r²SCAN gives TaAl3 in I4/mmm (D022 structure, in biaxial tension in (100), equal strains in the plane, free along its normal) an initial slope of the equibiaxial stress–strain curve of 298 GPa.